Computed values

We ran r²SCAN on Al2Au2Ba2O5Sr (P1) and found that its density is 6.37 g/cm³, its energy above competing phases is 67 meV/atom and its cohesive energy is 5.42 eV/atom.